Calculated properties

| Crystal | Space group | Case | Method | Remark | γ_surf [J/m2] | experiment |
|---|---|---|---|---|---|---|
| magnesium zinc oxide (MgZnO2) | Cmmm, no. 65 | (010) facet, 3.9 Å film | PBEsol | - | 3.29 | - |
| β-Co | - | (001) facet, 8.7 Å film | CHGNet 0.3.0 (machine-learned potential) | - | 1.61 | Co (Fm-3m): mean surface energy 2.282 J/m² (high temperature, near melting point) |
| anti-CdCl2-type Y2C | - | (11-20) facet, 7.2 Å film | r2SCAN | doubtful: it includes the strain energy of another functional's geometry | 1.36 | - |
| CuO | P42/mmc | (101) surface, 5.1 Å film | PBE | - | 0.48 | - |
| Ga4GeS8 | C2/m, no. 12 | (110) facet, 3.5 Å film | r2SCAN | doubtful: it includes the strain energy of another functional's geometry | 0.25 | - |
| tantalum niobium nitride (Ta2NbN3) | P-62c, no. 190 | (10-10) facet, 13.5 Å film | r2SCAN | doubtful: it includes the strain energy of another functional's geometry | 3.39 | - |
| MgZn2Se3 | P3m1 | (11-20) surface, 6.1 Å film | PBEsol | - | 0.46 | - |
| Li4SiGeO6 | Cm | (010) surface, 4.7 Å film | WC | doubtful: it includes the strain energy of another functional's geometry | 0.72 | - |
| Pt2GeSi | Pmn21 | (100) surface, 3.6 Å film | LDA | - | 1.23 | - |
| IrRhPd2 | C2/m | (010) surface, 5.4 Å film | PBEsol | - | 2.52 | - |
| 4H-ZnS | - | (10-10) facet, 10.0 Å film | PET-OMAD-S (machine-learned potential) | - | 0.60 | - |
| indium lithium oxide (InLiO) | P4/mmm, no. 123 | (110) facet, 10.4 Å film | PBE | - | 0.45 | - |
| LiGaO2 | P4/mmm | (110) surface, 4.2 Å film | PBE | - | 0.23 | - |
| Hg2As3I | C2/c | (001) surface, 16.6 Å film | PBEsol | doubtful: it includes the strain energy of another functional's geometry | 0.53 | - |
| strontium titanium tin oxide (Sr2TiSnO6) | I4/m, no. 87 | (100) facet, 11.2 Å film | SCAN | doubtful: it includes the strain energy of another functional's geometry | 1.31 | - |
| Co3Pd | Imm2 | (100) surface, 7.7 Å film | r2SCAN | doubtful: it includes the strain energy of another functional's geometry | 2.00 | - |
| L10 NiFe | P4/mmm | (110) surface, 5.3 Å film | EAM (force field) | - | 1.90 | - |
| B2 CoAl | Pm-3m | (110) surface, 22.2 Å film | PBEsol | doubtful: it includes the strain energy of another functional's geometry | 2.54 | - |
| tin germanide (SnGe) | P63/mmc, no. 194 | (10-10) facet, 10.1 Å film | PBEsol | doubtful: it includes the strain energy of another functional's geometry | 0.44 | - |
| wurtzite InN | P63mc | (11-20) surface, 5.3 Å film | PW91 | doubtful: it includes the strain energy of another functional's geometry | 1.35 | - |
| orthorhombic ZnGeN2 | - | (100) facet, 8.2 Å film | rSCAN | doubtful: it includes the strain energy of another functional's geometry | 1.85 | - |
| In2PSb | P3m1, no. 156 | (11-20) facet, 6.6 Å film | PET-OMAD-S (machine-learned potential) | - | 0.44 | - |
| gallium nitride (GaN) | - | (10-10) facet, 5.5 Å film | PBE | doubtful: it includes the strain energy of another functional's geometry | 1.69 | - |
| white tin (Sn) | - | (100) facet, 14.6 Å film | PBEsol | - | 0.56 | Sn (I41/amd): mean surface energy 0.68 J/m² (polycrystal) |
| intermetallic IrPd | P4/mmm, no. 123 | (110) facet, 7.8 Å film | PBEsol | doubtful: it includes the strain energy of another functional's geometry | 2.51 | - |
| TaTiO4 | Cmmm | (010) surface, 10.2 Å film | SevenNet-0 (machine-learned potential) | - | 0.61 | - |
| sodium zinc antimonide (NaZnSb) | P4/nmm, no. 129 | (100) facet, 4.5 Å film | PBE | - | 0.33 | - |
| intermetallic NiCoAl | F-43m, no. 216 | (110) facet, 9.7 Å film | PBE | - | 1.40 | - |
| tungsten arsenide (WAs) | I41md, no. 109 | (110) facet, 7.1 Å film | PBEsol | doubtful: it includes the strain energy of another functional's geometry | 1.58 | - |
| In2BAs3 | P3m1, no. 156 | (11-20) facet, 8.0 Å film | MACE-MPA-0 (machine-learned potential) | - | 0.11 | - |
| CrSi2 | I4/mmm | (110) surface, 6.5 Å film | PBEsol | doubtful | 2.30 | - |
| SnGe2SeTe2 | P3m1 | (11-20) surface, 8.5 Å film | PET-MAD-S 1.6 (machine-learned potential) | - | 0.28 | - |